Calculated properties

formula  symmetry  case  theory  remark  result  experiment
HfSiO4  P21/c  (001) surface, 5.0 Å film  HSE06@PBE  -  electron affinity χ 2.35 eV  -
ZrO2(100)  #137  slab thickness = 7.2 Å  MACE-MPA-0+D3(BJ) (machine-learned potential)  -  surface energy per unit area 1.22 J/m2  ZrO2 (tetragonal, P42/nmc): mean surface energy 0.9 J/m² (nanostructure, surface enthalpy, nanocrystalline samples, area from XRD crystallite size, oxide melt solution calorimetry)
HfTi3(110)  #123  slab thickness = 8.5 Å  DFT (PBE)  -  DOS near E_F (about ±0.2 eV) 1.614 states/eV per atom  -
K5AuSb2  R-3m  -  DFT (PBE)  -  average volume per atom 37.4 Å³ per atom  -
Ni4BiAs3P4  #1  -  AM05  doubtful: it includes the strain energy of another functional's geometry  E_mix (ref. NiAsP and NiBiP, both Pca21) 36.47 meV/atom  -
L10 TiAl  -  neutral point defect Ti_Al, 32 atoms per supercell  DFT (PBE)  -  average outward movement of the atoms coordinating the defect site -0.016 Å; max. displacement of host atoms 0.032 Å  -
β-Ga2O3(100)  -  slab thickness = 6.0 Å  PBE+D4  -  calculated smallest direct gap 2.281 eV  bulk Ga2O3 (β, C2/m): smallest direct gap 4.9 eV (ARPES)
GaAl3N4(11-20)  #156  slab thickness = 6.3 Å  DFT (PBE)  -  electron affinity χ 3.39 eV  -
MgCuO2  #38  -  r2SCAN meta-GGA  -  calculated bandgap 0.00 eV  -
NbReSi  #157  point defect Sb_Si (6-fold site), 1/9 substitution  optB88-vdW  doubtful: it includes the strain energy of another functional's geometry  ΔE_sub 3.08 eV  -
Pb2SSe(110)  #123  slab thickness = 6.0 Å  PET-OMat-S (machine-learned potential)  -  surface energy per unit area 0.09 J/m2  -
PbAs2O6  #162  -  r2SCAN meta-GGA  -  elastic stiffness coefficient c44 47.02 GPa; VRH Poisson's ratio 0.294; polycrystalline P-wave velocity 5.722 km/s; aggregate shear-wave velocity V_S 3.090 km/s; θ_D^el 439.7 K  -